Simulation summary

BMe3 adsorbed on β-Si3N4(0001) with 6.0 NH2 and 6.0 NH per nm², adsorbed as the whole molecule, 0.67 per square nanometre by r2SCAN+rVV10 -> shortest bond from adsorbate B to surface N 1.69 Å, largest change in B-C bond length on adsorption 0.060 Å